With hybrid DFT (HSE06), we obtain for N incorporated on the O sublattice paired with Zr incorporated on the Al sublattice (N_O–Zr_Al) in alpha-alumina (ground-state configuration in each charge state) (remark: the supercell may bias an open shell's anisotropy; its two charges lie on unlike sites or axes; not checked against measurements) a transition level above the valence band top at a hydrostatic volume change of -1.5% (+1/0) of 2.123 eV, a transition level above the valence band top at a hydrostatic volume change of +1.5% (+1/0) of 2.135 eV, a transition level above the valence band top at -2% biaxial strain in the (001) plane (+1/0) of 2.059 eV, a transition level above the valence band top at +2% biaxial strain in the (001) plane (+1/0) of 2.002 eV, a transition level above the valence band top at -1% strain under uniaxial stress along [100] in the most favourable orientation (+1/0) of 2.120 eV and a transition level above the valence band top at +1% strain under uniaxial stress along [100] in the most favourable orientation (+1/0) of 2.119 eV.
Calculations on In incorporated on the Hf sublattice paired with S incorporated on the O sublattice (In_Hf–S_O) in m-hafnium oxide (ground-state configuration in each charge state) with hybrid DFT (HSE06) (remark: its two charges lie on unlike sites or axes; not checked against measurements) yield a transition level above the valence band top at a hydrostatic volume change of -1.5% (+3/+1) of 1.786 eV, a transition level above the valence band top at a hydrostatic volume change of +1.5% (+3/+1) of 1.892 eV, a transition level above the valence band top at -2% biaxial strain in the (001) plane (+3/+1) of 1.973 eV, a transition level above the valence band top at +2% biaxial strain in the (001) plane (+3/+1) of 1.798 eV, a transition level above the valence band top at -1% strain under uniaxial stress along [100] (+3/+1) of 1.870 eV and a transition level above the valence band top at +1% strain under uniaxial stress along [100] (+3/+1) of 1.787 eV.